Calculated properties

| compound | symmetry | case | method | remark | result |
|---|---|---|---|---|---|
| the fcc Rh(111) / about 10 Å of melt-quenched Ti2ON / fcc Rh(111) junction | - | mean of 3 small samples, listed from the bottom up, close-packed rows parallel, the two leads aligned | DFT-r2SCAN | this method missed its lab check; a learned potential made the glass | rigid work of separation (at the weakest rigid cut) 3.49 J/m²; relaxed work of separation (at the weakest rigid cut) 3.30 J/m² |
| TiC | Fm-3m | cleavage on the (211) plane, split-plane cleavage, with C as the outermost species on one fracture face and Ti on the other | PBEsol on rescaled r²SCAN geometries | not checked against measurements; this cut was chosen for its relaxed work, and a flat one may break fewer bonds | rigid work of separation (both faces together, unrelaxed) 10.50 J/m²; peak traction (in rigid separation, estimated at r2SCAN's peak opening) 64.0 GPa |